Calculated properties

Formula & Symmetry & Method & Remark & B/G ratio & Longitudinal wave speed c$_L$ [km s⁻¹] & S-wave velocity V$_S$ [km s⁻¹] & Average acoustic velocity [km s⁻¹] & Θ$_D$ [K] & κ$_{min}$ [W m⁻¹ K⁻¹] \\
\hline
Mg$_6$Zn$_7$ & R$\bar{3}$m & DFT-r2SCAN & metallic, and in good metals electrons carry most of the heat & 1.96 & 4.87 & 2.68 & 2.99 & 345 & 0.86 \\
Mn$_3$CoRh$_2$As$_3$ & Amm2 & DFT-r2SCAN & metallic, and in good metals electrons carry most of the heat & 2.30 & 4.85 & 2.54 & 2.84 & 347 & 0.93 \\
ScFe2GaC & Cmcm & DFT-r2SCAN & metallic, and in good metals electrons carry most of the heat & 2.57 & 5.84 & 2.96 & 3.31 & 418 & 1.2 \\
YTa3O9 & P21/m & DFT-r2SCAN & - & 1.60 & 5.84 & 3.41 & 3.78 & 487 & 1.3 \\